First-principles data

1. gas-phase reaction Al(N(CH3)2)2(hfac) → Al(CH3NCH2)(hfac) + HN(CH3)2, hfac: hexafluoroacetylacetonate: PBE0-D3(BJ) magnitude of the imaginary frequency at the transition state 1141 cm⁻¹, carbon-hydrogen distance in the activated complex (bond being broken) 1.65 Å, aluminum-nitrogen distance in the activated complex (bond being broken) 1.912 Å, N-H bond length in the transition state (forming bond) 1.205 Å
2. sinoite (disilicon dinitride oxide), potassium replacing silicon (K_Si): r2SCAN meta-GGA r_min(K–O), charge state q = -2 2.32 Å, off-centre displacement of the K atom at charge -2 2.20 Å, r_min(K–O), charge state q = -3 2.32 Å, off-centre displacement of the K atom at charge -3 2.13 Å
3. intermetallic SrPb3 (No. 221), structure optimized with r2SCAN: DFT (PBEsol) (remark: the lattice has imaginary phonons at 295 K in one or more functionals) ballistic conductance per unit area across the (001) plane 0.305 ×10¹⁵ S/m², ballistic conductance per unit area across the (110) plane 0.314 ×10¹⁵ S/m², ballistic conductance per unit area across the (111) plane 0.309 ×10¹⁵ S/m²
4. pristine Rh(111), surface Rh atom (bonded to H and 9 Rh, and to Si of the adsorbate; 0.1 Å above the adsorbate-free surface's top heavy atom; one of 2 alike) beside reacted SiH2(NMe2)2 (split into C4H12N2Si (on Rh) and 2 × H (on Rh)), adsorbate coverage of 1.01 per nm²: RPBE ΔSCF on r2SCAN+rVV10 geometries (remark: its lab check passed, but had no case like this; other products may be lower) Rh 3d5/2 core-level binding energy (CLBE, Fermi-level reference, aligned to one measured peak) 307.04 eV, XPS chemical shift of Rh 3d5/2 from the substrate component -0.18 eV
5. 0.5 ML O(3-fold hollow)/Mo(110)-(2×1), Cl atom (bonded to Ta; Cl-Ta 2.30 Å) of intact adsorbed TaCl5, adsorbate coverage of 0.89 per nm²: PBEsol ΔSCF on r2SCAN+rVV10 geometries (remark: its lab check passed, but had no case like this; at best metastable, as a reacted form is lower; a charge-transfer final state, so the main line may lie higher) Cl 2p3/2 core-level binding energy (CLBE, Fermi-level reference, aligned to one measured peak) 198.73 eV
6. the reaction CH3C(CH2)NC(CH3)NC(CH2)CH2* + O* → CH3C(CH)NC(CH3)NC(CH2)CH2* + OH* on Cu(111): rev-vdW-DF2 (remark: not checked against measurements) reaction energy relative to isolated adsorbed species, without coadsorbate interactions -0.17 eV
7. AlN (wurtzite), Zn content 8.33% and Ti content 8.33% of cation sites, (0001) film, εxx = εyy = -2%, single SQS cell (Al40Zn4Ti4N48): r2SCAN+rVV10 volume per cation site 20.69 Å3, c/a 1.644, mean wurtzite u value 0.3771, half the trace of the in-plane stress tensor (tensile positive) -9.4 GPa
8. clean (100) surface of TiN, reaction SiMe3Cl → SiMe3* + Cl* (SiMe3Cl = chlorotrimethylsilane), 1.16 nm² of surface per supercell: RPBE//r2SCAN+rVV10 (remark: r2SCAN+rVV10 missed its lab check on barriers; its electronic state is in doubt) activation barrier from the adsorbed state 1.03 eV, energy of the transition state with respect to the separated reactants 1.40 eV
9. monoclinic hafnium oxide (No. 14), vacancy-carbon pair (V_O–C_O), charge +4, at a 4-fold site of O and a 3-fold site of O, C1 symmetry, local vibrational mode: the only one: PBEsol at r2SCAN's lattice (remark: its lab check passed, but had no case like this) wave number within the harmonic approximation 930 cm⁻¹
10. alpha-quartz silica, platinum interstitial (Pt_i), total magnetization (μB): 1 for q = +1, 0 for q = 0: DD-r2SCAN mass-weighted displacement ΔQ between charge states +1 and 0 9.24 amu^½ Å, largest atomic displacement between the +1 and 0 charge states 0.44 Å
11. β-silicon nitride, manganese replacing silicon (Mn_Si), q = -2, 5 unpaired e⁻, directional avg., excl. free-carrier scattering: r2SCAN + T-matrix and Boltzmann transport (remark: this method missed its lab check on dopants that give free carriers; the defect's scattering is probably a little low; leaves out scattering by the defect's spin or reorientation; may not be converged in the phonon mesh; this method makes the pure crystal's conductivity far too high; a defect's relative effect may be much too large) defect density threshold for 10% suppression of κph at T = 300 K 2.7e+18 cm⁻³, defect density threshold for 50% suppression of κph at T = 300 K 4.2e+19 cm⁻³
12. SiF2CH3/Mo3Si(110) (Si-terminated): RPBE//rev-vdW-DF2 (remark: the same calculation in rev-vdW-DF2 missed its lab check) formation energy referenced to gas-phase CH4, SiH4, HF and H2 -2.11 eV
13. non-crystalline In-Zn oxide of metal composition In:Zn = 1:3, O atom (of a hydroxyl; neighbours Zn at 2.00 Å (which has 3 O), Zn at 2.02 Å (5 O), In at 2.16 Å (6 O); H at 1.010 Å; 1.01 Å from the defect) at interstitial H (charge -1; as a hydroxyl; nearest metals Zn at 2.3 Å, Zn at 2.4 Å, In at 2.7 Å, Zn at 2.7 Å and Zn at 2.8 Å): LAK on r2SCAN geometries (remark: such values missed their lab check; a learned potential made the glass; it may ionize in a larger cell; metals trap two of the electrons, and in HSE06 such forms are almost never as stable as charge +1) ¹⁷O quadrupole coupling constant (C_Q) -4.06 MHz, EFG tensor asymmetry 0.54
14. interstitial Cr inside the layer in free-standing monolayer 2H-MoTe2: r2SCAN+rVV10+SOC (remark: such values missed their lab check) (+2/+1) CTL above the VBM -0.46 eV, (+2/+1) CTL below the CBM 1.50 eV, vacuum-aligned ε(+2/+1) -5.40 eV, (+1/0) CTL above the VBM 0.23 eV, (+1/0) CTL below the CBM 0.81 eV, vacuum-aligned ε(+1/0) -4.72 eV
15. polar orthorhombic (Pca21) Hf0.5Zr0.5O2 with Ga on 6.25% of the cation sites and F on 3.12% of the anion sites, stress-free, one quasi-random Hf15Zr15Ga2O62F2 cell, uniform polarization reversal with oxygen crossing the cation planes, through Pbcm: r2SCAN+rVV10 (remark: not checked against measurements) transition-state energy for polarization switching, relative to the initial polar state 133.8 meV per formula unit, energy of the switched state relative to the initial state, with the dopant sites unchanged -0.5 meV per formula unit, Ps = ΔP/2 along the c axis 70.7 μC cm⁻²
16. a-InGaZnO4 (low density, 5.24 g/cc), O atom (bonded to 2 Ga and 1 Zn; to 1 In and 2 Ga without the defect; 1.95 Å from the defect) at an O vacancy (charge +2; the missing O was bonded to 2 Ga and 1 Zn; nearest metals Zn at 1.7 Å, Ga at 2.6 Å, Ga at 2.8 Å, Ga at 3.6 Å and Ga at 3.7 Å): r2SCAN meta-GGA (remark: not checked against measurements; a learned potential made the glass; includes a lasting rearrangement of the glass; without the cell's charged background, about 0.2 eV higher per unit of positive charge; with the core hole its sign may differ) O 1s XPS binding energy shift (initial-state approximation) referenced to the mean of all O sites in the defect-free film 0.51 eV, ΔEB(O 1s, initial state) with respect to the same site in the defect-free cell 0.47 eV
17. Ni(CO)4 adsorbed on the Ni/Si-terminated NiSi(111) surface: r2SCAN+rVV10//rev-vdW-DF2 (remark: the same calculation in rev-vdW-DF2 missed its lab check on binding energies; some starts fell apart, so it may be short-lived) harmonic-oscillator adsorption free energy at 10 Pa, 200 °C -0.06 eV, harmonic-oscillator adsorption free energy at 10 Pa, 300 °C 0.23 eV, harmonic-oscillator adsorption free energy at 10 Pa, 400 °C 0.52 eV
18. lone gallium adatom on suspended monolayer 1H-TaS2 with a tantalum monovacancy: rev-vdW-DF2 (remark: the same calculation in r2SCAN+rVV10 missed its lab check) E_sheet + E_free atom − E_sheet+atom at the most stable site 5.14 eV, energy of the transition state for crossing the sheet, with the free atom as zero -2.99 eV, energy relative to bulk Ga at its deepest site -2.48 eV, transition-state energy for passing through the sheet, relative to bulk Ga -0.32 eV, ΔE at the most stable site, relative to an adatom on the defect-free sheet -1.91 eV, transition-state energy for passing through the sheet, relative to an adatom on the pristine sheet 0.25 eV
19. the reaction SiH3F* → SiH2F* + H* on Ni-terminated δ-Ni2Si(100) (axes b < a < c): harmonic transition-state theory on rev-vdW-DF2 (remark: this method missed its lab check on barriers; it probably has a faster way to split) log10 of the forward rate coefficient in s⁻¹ at 200 °C 11.4, log10 of the forward rate coefficient in s⁻¹ at 300 °C 11.8, log10 of the forward rate coefficient in s⁻¹ at 400 °C 12.0, 300 °C reverse rate constant per site at unit coverages, log10(k/s⁻¹) 8.6, log10 of the reaction probability per gas-surface collision at 300 °C 0.0
20. otherwise hydrogen-terminated Si(001) 2x1 surface, reaction PH2C(CH3)3(g) → PHC(CH3)3* + H* (dissociative adsorption) at the two atoms of one dimer (bare Si and bare Si), slab model with a 2.36 nm² lateral cell: transition-state theory on r2SCAN+rVV10 (remark: this method missed its lab check on barriers) base-10 logarithm of the rate constant (s⁻¹) at 400 °C, with the adsorbed state as the initial state 9.1, base-10 logarithm of the rate constant (s⁻¹) at 600 °C, with the adsorbed state as the initial state 10.0, base-10 logarithm of the rate constant (s⁻¹) at 800 °C, with the adsorbed state as the initial state 10.6, base-10 logarithm of the rate constant (s⁻¹) at 1000 °C, with the adsorbed state as the initial state 11.0
21. bond scission of adsorbed CHCHO that gives C2H2* and O* on nickel (111): r2SCAN+rVV10//rev-vdW-DF2 (remark: the same calculation in rev-vdW-DF2 missed its lab check) activation barrier relative to the adsorbed reactant 0.97 eV
22. gaseous Zr(NMe2), name: (dimethylamido)zirconium: binary-encounter-Bethe (BEB) theory on Hartree-Fock orbitals with an ωB97M-V threshold (remark: not checked against measurements; Hartree-Fock's electronic state may differ from DFT's; a ground state's spin is unsure) electron-impact total ionization cross section (TICS) at 8 eV 1.43 Å², electron-impact total ionization cross section (TICS) at 10 eV 2.82 Å², electron-impact total ionization cross section (TICS) at 12 eV 4.14 Å², electron-impact total ionization cross section (TICS) at 15 eV 5.78 Å², electron-impact total ionization cross section (TICS) at 20 eV 8.36 Å², electron-impact total ionization cross section (TICS) at 30 eV 11.6 Å²
23. rhombohedral germanium telluride, titanium replacing germanium (Ti_Ge): HSE06 hybrid DFT (remark: this method missed its lab check on levels) photoluminescence linewidth at 300 K for recombination of a conduction-band electron with the defect in charge state +1 0.21 eV
24. molybdenum disilicide (No. 139), C11b, tension ∥ [001], all other σij = 0: r2SCAN meta-GGA (remark: past the first instability in r2SCAN) separation of the molybdenum–silicon neighbours most extended by the load at 10% applied tensile strain 2.921 Å, separation of the molybdenum–silicon neighbours most extended by the load at 12.5% applied tensile strain 3.005 Å, separation of the molybdenum–silicon neighbours most extended by the load at 15% applied tensile strain 3.091 Å, separation of the molybdenum–silicon neighbours most extended by the load at 17.5% applied tensile strain 3.181 Å, separation of the molybdenum–silicon neighbours most extended by the load at 20% applied tensile strain 3.274 Å, separation of the molybdenum–silicon neighbours most extended by the load at 22.5% applied tensile strain 3.373 Å
25. Ta in place of one W atom 1.5 Å below the W(100) surface: rev-vdW-DF2 (remark: this method missed its lab check on pure metals) substitution energy of Ta for W relative to bulk Ta and bulk W -0.26 eV, energy of the impurity at this site relative to the same kind of site 4.6 Å deep (negative means more stable here) 0.00 eV
26. gaseous MoCl5(SMe2)⁺, singlet, cation of: pentachloro(dimethyl sulfide)molybdenum: r2SCAN-D4//ωB97X-D3(BJ) (remark: a ground state's spin is unsure) S–T gap E_triplet − E_singlet (without ZPVE) 0.36 eV
27. hydroxylated α-Al2O3(0001) surface with 15.3 bridging OH groups per nm², Ru atom (in C8H8O2Ru; bonded to 6 C, and to O of the surface) of the adsorbed product of the step Ru(chd)(CO)3 → Ru(chd)(CO)2* + CO (chd = 1,3-cyclohexadiene), adsorbate coverage of 0.73 per nm²: r2SCAN+rVV10 (remark: the product may have lower forms) shortest Ru–C bond length 1.87 Å, largest bonded Ru–C distance 2.25 Å, Ru(adsorbate)-O(surface) bond distance 2.38 Å, vertical offset Δz from the highest non-H atom of the pre-adsorption surface 2.5 Å
28. intermetallic Ca2Hg (No. 62), geometry optimized at the r²SCAN level, axis convention b < a < c: r2SCAN meta-GGA product of bulk resistivity and electron mean free path for current along a, with constant mean free path 30.9 ×10⁻¹⁶ Ω m², (ρ₀λ)_b, constant mean free path 14.2 ×10⁻¹⁶ Ω m², ρλ along the c axis at constant λ 33.0 ×10⁻¹⁶ Ω m², constant-mean-free-path ρλ (harmonic mean over the three principal axes) 22.6 ×10⁻¹⁶ Ω m²
29. the gas-phase oxidative addition Ir(MeCp) + SiH2Cl2 → Ir(SiH2Cl)(MeCp)Cl: ωB97X-D3(BJ) Ir Hirshfeld charge (product) 0.12 e
30. non-crystalline In–Ga–Zn oxide with [In]:[Ga]:[Zn] = 1:1:2, O atom (bonded to 2 In and 1 Zn; 2.73 Å from the defect) at interstitial H (charge -1; as H on metal; nearest metals In at 1.8 Å, In at 2.0 Å, In at 2.9 Å, Zn at 3.0 Å and Zn at 3.0 Å): LAK on r2SCAN geometries (remark: such values missed their lab check; a learned potential made the glass; usually not the lowest form at this charge; includes a lasting rearrangement of the glass) ¹⁷O quadrupole coupling constant (C_Q) 5.04 MHz
31. gas-phase dissociative ionization e⁻ + Ni(MeCp)H → NiH⁺ + MeCp + 2 e⁻: ωB97M-V//ωB97X-D3(BJ) (remark: not checked against measurements) 0 K thermochemical threshold energy 11.23 eV
32. gas-phase reaction BiH2(NH2) → BiH + NH3: transition-state theory on r2SCAN-D4//PBE0-D3(BJ) (remark: not checked against measurements; the products need a change of spin) common logarithm of the unimolecular rate coefficient in the high-pressure limit (s⁻¹), 200 °C -2.8, common logarithm of the unimolecular rate coefficient in the high-pressure limit (s⁻¹), 300 °C 0.0, common logarithm of the unimolecular rate coefficient in the high-pressure limit (s⁻¹), 400 °C 2.0